Calculations on ordered ZnSe0.125Te0.875 (space group Pmm2) with MACE-MPA-0 (machine-learned potential) yield a Hill shear modulus of 20.74 GPa, a VRH Young's modulus of 54.16 GPa, a ν_VRH of 0.305, a v_L (polycrystal) of 3.724 km/s, an isotropic aggregate V_S of 1.971 km/s and a Debye temperature from elastic constants of 213.3 K.
Calculations on AuAgMg2S4 (space group Cmmm) with MACE-MPA-0 (machine-learned potential) yield a Hill shear modulus of 20.59 GPa, a VRH Young's modulus of 55.31 GPa, a ν_VRH of 0.343, a v_L (polycrystal) of 4.245 km/s, an isotropic aggregate V_S of 2.074 km/s and a Debye temperature from elastic constants of 251.9 K.